r2SCAN meta-GGA run on ThPt (Cmcm) finished: plasma frequency = 5.05 eV, rms Fermi velocity = 6.23 ×10⁵ m/s, resistivity times mean free path = 12.8 ×10⁻¹⁶ Ω m², lowest plasma frequency = 4.64 eV, highest plasma frequency = 5.28 eV, resistivity times mean free path along best axis = 11.8 ×10⁻¹⁶ Ω m²
r2SCAN meta-GGA run on Cu3Au-type InMg3 finished: plasma frequency = 7.79 eV, rms Fermi velocity = 11.7 ×10⁵ m/s, resistivity times mean free path = 9.69 ×10⁻¹⁶ Ω m²
r2SCAN meta-GGA run on Hf2ScP2 (P4/mbm) finished: plasma frequency = 2.14 eV, rms Fermi velocity = 2.78 ×10⁵ m/s, resistivity times mean free path = 31.5 ×10⁻¹⁶ Ω m², lowest plasma frequency = 1.55 eV, highest plasma frequency = 2.99 eV, resistivity times mean free path along best axis = 16.4 ×10⁻¹⁶ Ω m²
r2SCAN+rVV10 run on SrAuSbSe3 (P21/m) finished: plasma frequency = 1.43 eV, rms Fermi velocity = 5.60 ×10⁵ m/s, resistivity times mean free path = 136 ×10⁻¹⁶ Ω m², lowest plasma frequency = 0.16 eV, highest plasma frequency = 2.01 eV, resistivity times mean free path along best axis = 69.1 ×10⁻¹⁶ Ω m²